According to HSE06 ΔSCF, a Si atom (bonded to 4 O at 1.59 to 1.62 Å; 3.4 Å from the defect's centre; 2.4 Å into the amorphous SiO2 from the interface) at interstitial H (charge -1; 0.1 Å into the Si from the interface) in a stack of Si(110)–SiO2 interface (remark: atoms' shifts narrowly missed their lab check; one small model of the interface; the frozen core made Si's shifts 12% too large in test molecules; includes this model's interface dipole) has a Si 2p XPS chemical shift from the mean binding energy inside the defect-free silicon of 2.68 eV.